DFT results

Calculations on Mo(CO)₆* dissociation to Mo(CO)₅* + CO* on Si-terminated MoSi₂(112) (tetragonal phase) with harmonic transition-state theory on rev-vdW-DF2 (remark: this method missed its lab check on barriers) yield a log10 of the forward rate constant in s⁻¹ (200 °C) of 5.1, a log10 of the forward rate constant in s⁻¹ (300 °C) of 6.4, a log10 of the forward rate constant in s⁻¹ (400 °C) of 7.3, a log10 of the backward rate constant in s⁻¹ (300 °C, per site at unit coverages) of 1.3 and a log10 of the reaction probability per collision from the gas (300 °C) of -7.5.
Calculations on the reaction Rh(chd)* + O* → Rh* + cyclo[CH(O)CH2CH2CHCHCH]* on Rh(111) (chd: 1,3-cyclohexadiene) with harmonic transition-state theory on rev-vdW-DF2 (remark: this method missed its lab check on barriers; the saddle is only one stage's, and another may be higher; DFT didn't follow the whole path) yield a log10 of the forward rate constant in s⁻¹ (200 °C, per site at unit coverages) of -5.8, a log10 of the forward rate constant in s⁻¹ (300 °C, per site at unit coverages) of -2.8, a log10 of the forward rate constant in s⁻¹ (400 °C, per site at unit coverages) of -0.7 and a log10 of the backward rate constant in s⁻¹ (300 °C, per site at unit coverages) of 3.9.
With harmonic transition-state theory on rev-vdW-DF2, we obtain for the reaction AlH(acac)* → Al(acac)* + H* on Mo(110) (acac: acetylacetonate) (remark: this method missed its lab check on barriers; no saddle, as the path falls straight to the products) a log10 of the forward rate constant in s⁻¹ (200 °C) of 11.7, a log10 of the forward rate constant in s⁻¹ (300 °C) of 11.9, a log10 of the forward rate constant in s⁻¹ (400 °C) of 12.0 and a log10 of the backward rate constant in s⁻¹ (300 °C, per site at unit coverages) of 9.3.
With harmonic transition-state theory on r2SCAN+rVV10//rev-vdW-DF2, we obtain for the reaction CH₃N(C)CH₂CNCH₂* + O* → CH₃N(C)CH₂CNCH* + OH* on the Ni(111) surface (remark: the same calculation in rev-vdW-DF2 missed its lab check on barriers) a log10 of the forward rate constant in s⁻¹ (200 °C, per site at unit coverages) of 2.0, a log10 of the forward rate constant in s⁻¹ (300 °C, per site at unit coverages) of 4.0, a log10 of the forward rate constant in s⁻¹ (400 °C, per site at unit coverages) of 5.4 and a log10 of the backward rate constant in s⁻¹ (300 °C, per site at unit coverages) of 1.9.
With harmonic transition-state theory on RPBE//rev-vdW-DF2, we obtain for the reaction SiHCl* → SiCl* + H* on Si-terminated HfSi(210) (axes b < c < a) a log10 of the forward rate constant in s⁻¹ (200 °C) of 8.2, a log10 of the forward rate constant in s⁻¹ (300 °C) of 9.0, a log10 of the forward rate constant in s⁻¹ (400 °C) of 9.7 and a log10 of the backward rate constant in s⁻¹ (300 °C, per site at unit coverages) of 11.5.
Calculations on the reaction Ru(dmpd)2* + H* → Ru(dmpd)* + Hdmpd* on Ru(0001) precovered with 5.0 H per nm² (1.59 nm² cell, Hdmpd: 2,4-dimethyl-1,3-pentadiene, dmpd: 2,4-dimethylpentadienyl) with harmonic transition-state theory on r2SCAN+rVV10//rev-vdW-DF2 (remark: the same calculation in rev-vdW-DF2 missed its lab check on clean surfaces' barriers; the search may have missed a lower arrangement of the layer; the barrier may be too low, as DFT didn't follow the whole path; DFT didn't follow the whole path; may be too fast, as any rise to the separated fragments isn't counted) yield a log10 of the forward rate constant in s⁻¹ (200 °C, per site at unit coverages) of 5.4, a log10 of the forward rate constant in s⁻¹ (300 °C, per site at unit coverages) of 6.8 and a log10 of the forward rate constant in s⁻¹ (400 °C, per site at unit coverages) of 7.8.
With harmonic transition-state theory on RPBE//rev-vdW-DF2, we obtain for cyclo[C(CH₃)CH₂CH₂CH₂CH₂]* → cyclo[C(CH₃)CH₂CH₂CH₂CH]* + H* on Pt(111) a log10 of the forward rate constant in s⁻¹ (200 °C) of 7.2, a log10 of the forward rate constant in s⁻¹ (300 °C) of 8.2, a log10 of the forward rate constant in s⁻¹ (400 °C) of 9.0 and a log10 of the backward rate constant in s⁻¹ (300 °C, per site at unit coverages) of 5.0.
With harmonic transition-state theory on optB88-vdW//rev-vdW-DF2, we obtain for SiHBr* → SiH* + Br* on the Si-terminated tetragonal WSi₂(112) surface (remark: the same calculation in rev-vdW-DF2 missed its lab check on barriers; the surface itself rearranges) a log10 of the forward rate constant in s⁻¹ (200 °C) of 10.7, a log10 of the forward rate constant in s⁻¹ (300 °C) of 11.0 and a log10 of the forward rate constant in s⁻¹ (400 °C) of 11.2.
With harmonic transition-state theory on r2SCAN+rVV10//rev-vdW-DF2, we obtain for the reaction CH₃NC* + O* → CH₂NC* + OH* on the Cu(111) surface (remark: the same calculation in rev-vdW-DF2 missed its lab check on barriers) a log10 of the forward rate constant in s⁻¹ (200 °C, per site at unit coverages) of 7.0, a log10 of the forward rate constant in s⁻¹ (300 °C, per site at unit coverages) of 7.9, a log10 of the forward rate constant in s⁻¹ (400 °C, per site at unit coverages) of 8.5 and a log10 of the backward rate constant in s⁻¹ (300 °C, per site at unit coverages) of 9.9.
With harmonic transition-state theory on RPBE//rev-vdW-DF2, we obtain for Ti(CH₃)Cl(ads) → TiCl(ads) + CH₃(ads) on C49-TiSi₂(021) (Si termination, a < c < b) (remark: the barrier may be too low, as DFT didn't follow the whole path) a log10 of the forward rate constant in s⁻¹ (200 °C) of 11.9, a log10 of the forward rate constant in s⁻¹ (300 °C) of 12.0, a log10 of the forward rate constant in s⁻¹ (400 °C) of 12.1 and a log10 of the backward rate constant in s⁻¹ (300 °C, per site at unit coverages) of 5.4.
Calculations on Me-amd loss from adsorbed Al(Me-amd)(CH₃)₂, giving Al(CH₃)₂* + Me-amd*, on Al/Sc-terminated Al₃Sc(111) (Me-amd: N,N'-dimethylacetamidinate) with harmonic transition-state theory on optB88-vdW//rev-vdW-DF2 (remark: the same calculation in rev-vdW-DF2 missed its lab check on barriers) yield a log10 of the forward rate constant in s⁻¹ (200 °C) of 7.8, a log10 of the forward rate constant in s⁻¹ (300 °C) of 8.6, a log10 of the forward rate constant in s⁻¹ (400 °C) of 9.2, a log10 of the backward rate constant in s⁻¹ (300 °C, per site at unit coverages) of 5.7 and a log10 of the reaction probability per collision from the gas (300 °C) of -0.7.
Calculations on the reaction IrCl(CO)3* + Si* → Ir(CO)3* + SiCl* on Ir(111) with harmonic transition-state theory on RPBE//rev-vdW-DF2 yield a log10 of the forward rate constant in s⁻¹ (200 °C, per site at unit coverages) of 9.5, a log10 of the forward rate constant in s⁻¹ (300 °C, per site at unit coverages) of 10.1, a log10 of the forward rate constant in s⁻¹ (400 °C, per site at unit coverages) of 10.5 and a log10 of the backward rate constant in s⁻¹ (300 °C, per site at unit coverages) of -2.0.
Calculations on the bond-breaking step that turns adsorbed Hf(NH₂)I₂ into adsorbed Hf(NH₂)I plus iodine adatom on Hf/N-terminated HfN(100) with harmonic transition-state theory on rev-vdW-DF2 (remark: this method missed its lab check on barriers) yield a log10 of the forward rate constant in s⁻¹ (200 °C) of 11.4, a log10 of the forward rate constant in s⁻¹ (300 °C) of 11.5 and a log10 of the forward rate constant in s⁻¹ (400 °C) of 11.7.
With harmonic transition-state theory on rev-vdW-DF2, we obtain for H atom transfer from adsorbed N(CH₃)₂ to the Al-terminated RuAl(100) surface, leaving CH₃NCH₂* (remark: this method missed its lab check on barriers) a log10 of the forward rate constant in s⁻¹ (200 °C) of 2.4, a log10 of the forward rate constant in s⁻¹ (300 °C) of 4.4, a log10 of the forward rate constant in s⁻¹ (400 °C) of 5.7 and a log10 of the backward rate constant in s⁻¹ (300 °C, per site at unit coverages) of 7.1.
With harmonic transition-state theory on RPBE//rev-vdW-DF2, we obtain for the C–H scission step C5H5(a) → cyclo[CCHCHCHCH](a) + H(a) on the TiN(100) slab with N/Ti termination a log10 of the forward rate constant in s⁻¹ (200 °C) of -10.1, a log10 of the forward rate constant in s⁻¹ (300 °C) of -6.3, a log10 of the forward rate constant in s⁻¹ (400 °C) of -3.5 and a log10 of the backward rate constant in s⁻¹ (300 °C, per site at unit coverages) of 7.6.
Calculations on H atom transfer from adsorbed H₂O to the Si-terminated Mo₃Si(110) surface, leaving OH* with harmonic transition-state theory on rev-vdW-DF2 (remark: this method missed its lab check on barriers) yield a log10 of the forward rate constant in s⁻¹ (200 °C) of 4.9, a log10 of the forward rate constant in s⁻¹ (300 °C) of 6.2, a log10 of the forward rate constant in s⁻¹ (400 °C) of 7.2, a log10 of the backward rate constant in s⁻¹ (300 °C, per site at unit coverages) of 3.0 and a log10 of the reaction probability per collision from the gas (300 °C) of -4.6.
Calculations on MoO₂(NH)* decomposition to MoO₂N* + H* over Mo/N-terminated β-Mo₂N(001) with harmonic transition-state theory on optB88-vdW//rev-vdW-DF2 (remark: the same calculation in rev-vdW-DF2 missed its lab check on barriers) yield a log10 of the forward rate constant in s⁻¹ (200 °C) of 1.0, a log10 of the forward rate constant in s⁻¹ (300 °C) of 3.1, a log10 of the forward rate constant in s⁻¹ (400 °C) of 4.7 and a log10 of the backward rate constant in s⁻¹ (300 °C, per site at unit coverages) of 2.3.
Calculations on the reaction Ta(NH2)F3* → Ta(NH2)F2* + F* on N-terminated ε-TaN(10-11) with harmonic transition-state theory on RPBE//rev-vdW-DF2 yield a log10 of the forward rate constant in s⁻¹ (200 °C) of 10.0, a log10 of the forward rate constant in s⁻¹ (300 °C) of 10.6, a log10 of the forward rate constant in s⁻¹ (400 °C) of 11.1 and a log10 of the backward rate constant in s⁻¹ (300 °C, per site at unit coverages) of 5.0.
With harmonic transition-state theory on optB88-vdW//rev-vdW-DF2, we obtain for the reaction CH3OH* → CH3* + OH* on Al/Ni-terminated NiAl(110) (remark: the same calculation in rev-vdW-DF2 missed its lab check on barriers; a structure isn't fully relaxed) a log10 of the forward rate constant in s⁻¹ (200 °C) of 2.2, a log10 of the forward rate constant in s⁻¹ (300 °C) of 4.3, a log10 of the forward rate constant in s⁻¹ (400 °C) of 5.8, a log10 of the backward rate constant in s⁻¹ (300 °C, per site at unit coverages) of 0.4 and a log10 of the reaction probability per collision from the gas (300 °C) of -5.5.
Calculations on the reaction AlCpCl* → Al(Cp)* + Cl* on Al/Ir-terminated IrAl(110) with harmonic transition-state theory on r2SCAN+rVV10//rev-vdW-DF2 (remark: the same calculation in rev-vdW-DF2 missed its lab check on barriers) yield a log10 of the forward rate constant in s⁻¹ (200 °C) of -0.9, a log10 of the forward rate constant in s⁻¹ (300 °C) of 1.8, a log10 of the forward rate constant in s⁻¹ (400 °C) of 3.7 and a log10 of the backward rate constant in s⁻¹ (300 °C, per site at unit coverages) of 8.2.
With harmonic transition-state theory on optB88-vdW//rev-vdW-DF2, we obtain for the reaction Cu(acac)2* → Cu(CH3C(O)CHC(CH2)O)(acac)* + H* on Al-terminated θ-CuAl2(001) (acac: acetylacetonate) (remark: the same calculation in rev-vdW-DF2 missed its lab check on barriers; a bond is so stretched that an adsorbate may be little more than its pieces; it probably has a faster way to split) a log10 of the forward rate constant in s⁻¹ (200 °C) of 4.6, a log10 of the forward rate constant in s⁻¹ (300 °C) of 6.1 and a log10 of the forward rate constant in s⁻¹ (400 °C) of 7.1.
Calculations on the reaction Si2H6* + I* → SiH3SiH2* + HI* on Si-terminated ZrSi2(021) (axes c < a < b) with harmonic transition-state theory on optB88-vdW//rev-vdW-DF2 (remark: the same calculation in rev-vdW-DF2 missed its lab check on barriers; a pose with a barely broken bond is lower; the path may rise further; only an estimate, as no saddle converged) yield a log10 of the forward rate constant in s⁻¹ (200 °C, per site at unit coverages) of 2.5, a log10 of the forward rate constant in s⁻¹ (300 °C, per site at unit coverages) of 4.2 and a log10 of the forward rate constant in s⁻¹ (400 °C, per site at unit coverages) of 5.4.
Calculations on the reaction Ta((CH3)3CN)(N(CH3)2)3* + H* → Ta((CH3)3CN)(N(CH3)2)2* + HN(CH3)2* on Al-terminated Al3Ta(110) with harmonic transition-state theory on RPBE//rev-vdW-DF2 yield a log10 of the forward rate constant in s⁻¹ (200 °C, per site at unit coverages) of 4.6, a log10 of the forward rate constant in s⁻¹ (300 °C, per site at unit coverages) of 6.3, a log10 of the forward rate constant in s⁻¹ (400 °C, per site at unit coverages) of 7.6 and a log10 of the backward rate constant in s⁻¹ (300 °C, per site at unit coverages) of -5.3.
Calculations on the reaction CoCp(CO)2* → Co(CO)2* + (Cp)* on Si-terminated CoSi2(111) with harmonic transition-state theory on RPBE//rev-vdW-DF2 (remark: DFT didn't follow the whole path) yield a log10 of the forward rate constant in s⁻¹ (200 °C) of 5.4, a log10 of the forward rate constant in s⁻¹ (300 °C) of 6.7, a log10 of the forward rate constant in s⁻¹ (400 °C) of 7.7, a log10 of the backward rate constant in s⁻¹ (300 °C, per site at unit coverages) of -1.0 and a log10 of the reaction probability per collision from the gas (300 °C) of -12.6.
With harmonic transition-state theory on optB88-vdW//rev-vdW-DF2, we obtain for cyclo[C(CHC)CHCHCHCH]_ad → CHCHC(CHC)CHCH_ad on the (0001) surface of Co (remark: the same calculation in rev-vdW-DF2 missed its lab check on barriers) a log10 of the forward rate constant in s⁻¹ (200 °C) of 3.4, a log10 of the forward rate constant in s⁻¹ (300 °C) of 5.0, a log10 of the forward rate constant in s⁻¹ (400 °C) of 6.2 and a log10 of the backward rate constant in s⁻¹ (300 °C) of 8.3.
Calculations on the reaction ring-C6* → chain-C6* on Al/Rh-terminated RhAl(110) (chain-C6: a chain of bare carbon atoms, ring-C6: a ring of bare carbon atoms) with harmonic transition-state theory on RPBE//rev-vdW-DF2 yield a log10 of the forward rate constant in s⁻¹ (200 °C) of 9.1, a log10 of the forward rate constant in s⁻¹ (300 °C) of 9.9, a log10 of the forward rate constant in s⁻¹ (400 °C) of 10.4 and a log10 of the backward rate constant in s⁻¹ (300 °C) of -6.8.
With harmonic transition-state theory on r2SCAN+rVV10//rev-vdW-DF2, we obtain for the reaction CH2CNHC* → CH2CNC* + H* on Co/Si-terminated CoSi(100) (remark: the same calculation in rev-vdW-DF2 missed its lab check on barriers; the slab's lower magnetic state isn't used) a log10 of the forward rate constant in s⁻¹ (200 °C) of -1.5, a log10 of the forward rate constant in s⁻¹ (300 °C) of 1.0, a log10 of the forward rate constant in s⁻¹ (400 °C) of 2.8 and a log10 of the backward rate constant in s⁻¹ (300 °C, per site at unit coverages) of -2.1.
Calculations on the reaction Ni(PF3)4* → Ni(PF3)3* + PF3* on Ni-terminated δ-Ni2Si(100) (axes b < a < c) with harmonic transition-state theory on RPBE//rev-vdW-DF2 (remark: the barrier may be too low, as DFT didn't follow the whole path; no saddle, as the path falls straight to the products; a reactant or product has no intact minimum; the reactant is unbound in this method, so this means little) yield a log10 of the forward rate constant in s⁻¹ (200 °C) of 5.3, a log10 of the forward rate constant in s⁻¹ (300 °C) of 6.4 and a log10 of the forward rate constant in s⁻¹ (400 °C) of 7.1.
Calculations on CH₃CHCH₂(ads) → CH₂CHCH₂(ads) + H(ads) on Si-terminated RhSi(011) (MnP type, axes b < a < c) with harmonic transition-state theory on RPBE//rev-vdW-DF2 yield a log10 of the forward rate constant in s⁻¹ (200 °C) of 7.0, a log10 of the forward rate constant in s⁻¹ (300 °C) of 8.2, a log10 of the forward rate constant in s⁻¹ (400 °C) of 9.0, a log10 of the backward rate constant in s⁻¹ (300 °C, per site at unit coverages) of 7.6 and a log10 of the reaction probability per collision from the gas (300 °C) of -7.9.